Computed values

r2SCAN meta-GGA gives Ti8B16H (space group P3m1) a magnetic moment of 0.00 μB/atom. r2SCAN+rVV10 predicts that PtCuZn2 (space group I4/mmm) has a magnetic moment of 0.00 μB/atom.